According to HISS, KRbS4Sb2 (No. 5) has a calculated E_g (direct) of 2.770 eV.
According to HSE06 hybrid DFT, the (010) surface plane of Cd2HgS5Zn2 (No. 8) (thickness t = 4.0 Å) has a calculated E_g (direct) of 3.041 eV.
According to sX-LDA, the (11-20) surface plane of CaFNSr (No. 160) (thickness t = 10.8 Å) has a calculated E_g (direct) of 1.218 eV.
According to HSE03, HgO2Zn (No. 166) has a calculated E_g (direct) of 2.082 eV.
At the HSE06 hybrid DFT level, O4PtTi (No. 109) shows a calculated E_g (direct) of 2.357 eV.
According to HSE06 hybrid DFT, the (11-20) surface plane of KS2Sc (No. 166) (thickness t = 9.5 Å) has a calculated E_g (direct) of 2.745 eV.
At the r2SCAN meta-GGA level, the (100) surface of CdZn4O5 (I-4) (14.7 Å film) shows a calculated E_g (direct) of 0.994 eV.
According to HSE06+D3, a sheet of Y2O2BrI (P4mm) (2 layers) has a calculated E_g (direct) of 4.873 eV and a m_h* (harmonic average over directions) of 0.464 m_0.
According to HSE06 hybrid DFT, the (10-10) surface of LiRhSe2 (P-3m1) (13.0 Å film) has a calculated E_g (direct) of 1.056 eV.
According to HSE06+D3(BJ), UO2F2 (uranyl difluoride) (No. 166) has a calculated E_g (direct) of 4.995 eV and a m_h* (harmonic average over directions) of 4.438 m_0.
At the PBEsol+D3(BJ) level, the (100) surface plane of Mg3O4Zn (No. 129) (thickness t = 6.0 Å) shows a calculated E_g (direct) of 1.386 eV.
At the r²SCAN+D3(BJ)-ATM level, a two-dimensional (2D) nanosheet of CaClO (No. 12) (thickness of 2 layers) shows a calculated E_g (direct) of 3.728 eV.